Formula  System  Method  Remark  Result
reaction Rh(CH2CHCHCH2)(Cp)* → Rh(CH2CHCCH2)(Cp)* + H* on Rh(211) precovered with 7.9 NH per nm²  A = 1.78 nm²  rev-vdW-DF2  this method missed its lab check on clean surfaces' barriers  Ea from the adsorbed reactant 0.74 eV; transition-state energy referenced to the vapor-phase reactant -0.22 eV
N2H4(ads) → NH2NH(ads) + H(ads) on Mo(110) at an I precoverage of 6.2 nm⁻²  A = 1.12 nm²  RPBE//rev-vdW-DF2  -  Ea from the adsorbed reactant 0.85 eV; reverse reaction barrier with respect to separately adsorbed products 1.70 eV; transition-state energy relative to that on the clean surface, both referenced to the gas phase 1.08 eV
reaction Ir(C2H4)2(acac)* → Ir(C2H4)(acac)* + C2H4* on Ir(211) precovered with 5.5 H per nm²  1.82 nm² cell, acac: acetylacetonate  optB88-vdW//rev-vdW-DF2  the same calculation in rev-vdW-DF2 missed its lab check on clean surfaces' barriers; DFT didn't follow the whole path  Ea from the adsorbed reactant 0.18 eV; transition-state energy referenced to the vapor-phase reactant -1.80 eV
reaction SiH(CH3)3* → SiH(CH3)2* + CH3* on Ru(0001) precovered with 3.1 Me-amd per nm²  1.59 nm² cell, Me-amd: N,N'-dimethylacetamidinate  rev-vdW-DF2  this method missed its lab check on clean surfaces' barriers; the barrier may be too high, as the path starts above the reactants' lowest state; the barrier may be too low, as DFT didn't follow the whole path  Ea from the adsorbed reactant 2.42 eV; transition-state energy referenced to the vapor-phase reactant 2.03 eV